Simulation summary

Calculations on antimony replacing lanthanum in hexagonal La₂O₃ (P-3m1) (total magnetization (μB): 0 for q = 0, 1 for q = -1) with hybrid DFT (HSE06) (remark: one charge is never the lowest (negative U)) yield a mass-weighted displacement ΔQ between the charge states (0/-1) of 7.06 amu^½ Å and a largest displacement of an atom between the charge states (0/-1) of 0.55 Å.

Calculations on one Br atom on free-standing graphene with a six-atom hole (one ring) whose 6 rim atoms are replaced by O with r2SCAN+rVV10 (remark: r2SCAN+rVV10 missed the one such barrier measured) yield an energy relative to an adatom on the pristine sheet (at the transition state for passing through) of 1.14 eV.

With HSE06 ΔSCF on r2SCAN+rVV10 geometries, we obtain for a C atom (in C3H9NOZr; bonded to 3 H and C) of the adsorbed product of the step (O)2Zr(NEtMe)2* + H2O → (O)2Zr(NEtMe)(OH)* + HNEtMe (earlier: Zr(NEtMe)4 binds at O-H and loses NEtMe as HNEtMe, then the grafted group loses NEtMe as HNEtMe to another O-H) on hydroxyl-covered monoclinic ZrO₂(-111) with a bridging OH density of 4.5 × 10¹⁴ cm⁻² (adsorbed at a surface density of 0.75 × 10¹⁴ per cm²) (remark: not checked against measurements; the product may have lower forms) a core-level C 1s binding-energy shift (relative to C bonded to 3 H and C in gaseous Zr(NEtMe)4) of -0.60 eV.

With PBEsol ΔSCF on HSE06 geometries, we obtain for an N atom (bonded to 3 Ga at 1.87 to 1.90 Å; 2.0 Å from the defect's centre; 4.1 Å into the GaN from the interface at the Ga face (0001) of GaN) at a Ga vacancy (charge +3; 3.4 Å into the GaN from the interface at the Ga face (0001) of GaN) in a stack of Al2O3 on GaN(0001) (remark: atoms' shifts narrowly missed their lab check; one small model of the interface; the glass has partly ordered; includes a wider rearrangement of the stack; atoms move off their sites) a core-level N 1s binding-energy shift (relative to the mean line inside the GaN without the defect) of -0.61 eV, an initial-state part of the N 1s shift (relative to the mean line inside the GaN without the defect) of -0.16 eV and a final-state (screening) part of the N 1s shift (relative to the mean line inside the GaN without the defect) of -0.45 eV.

With DFT (r2SCAN), we obtain for Sb dopant at the coincident-lattice interphase boundary between Cu(111) and body-centred cubic Ta(110) (interfacial solute density of one atom per 0.78 nm², 14:10 surface cells in coincidence at 10.2°, tantalum layer strained by 3.1% and -2.7%) (remark: not checked against measurements; an idealized interface, with no sites tried inside the Ta; the conductor would break within itself first) a free-surface segregation energy from a substitutional site in bulk Cu (negative if bound) (solute on the Ta fracture surface) of -2.62 eV.

Calculations on an ordered monolayer of C6H6O (R-OH → RO* + ½ H2, R = phenyl) on bare (110) surface of RuAl (packing density 3.19 molecules/nm², 2 per supercell) with rev-vdW-DF2 (remark: r2SCAN+rVV10's magnetism here may be an artefact; a ring has leant over, and binds through its carbons) yield a mean number of bonds to the surface of 5 per molecule, a mean bond length from the molecule's O to the surface's Al of 2.03 Å, a mean bond length from the molecule's O to the surface's Ru of 2.34 Å, a mean bond length from the molecule's C to the surface's Ru of 2.29 Å and a bond length from the molecule's C to the surface's Al of 2.25 Å.

With transition-state theory on RPBE//r2SCAN+rVV10, we obtain for the ligand transfer Cl* + HBr → Br* + HCl, which hands Br to a top Cu atom (originally bonded to 3 Cl) on CuCl(110) (1.60 nm² cell) (remark: r2SCAN+rVV10 missed its lab check on barriers; a lower path may exist; the whole slab distorted, so it may not be the real surface) a log10 of the rate of crossing the barrier in s⁻¹ (from the gas at 1 Torr, per free site, 150 °C) of -3.2, a log10 of the rate of crossing the barrier in s⁻¹ (from the gas at 1 Torr, per free site, 250 °C) of -2.2 and a log10 of the rate of crossing the barrier in s⁻¹ (from the gas at 1 Torr, per free site, 350 °C) of -1.5.

Calculations on Ge on Al's site next to Ge on Al's site in wurtzite AlN (P63mc) (charge +1, spin 1/2, about Cs symmetry, nucleus: Al with 4 N at 1.88 to 1.90 Å, 6.23 Å from the atom with the most spin, mean of 2 alike) with r2SCAN on HSE06 geometries (remark: this charge is never the stable one; rough, as it's sensitive to the k-mesh; the isotropic part lacks core polarization) yield an isotropic ²⁷Al hyperfine coupling a of 14.1 MHz and an axial ²⁷Al hyperfine coupling b (A∥ = a + 2b) of 0.27 MHz.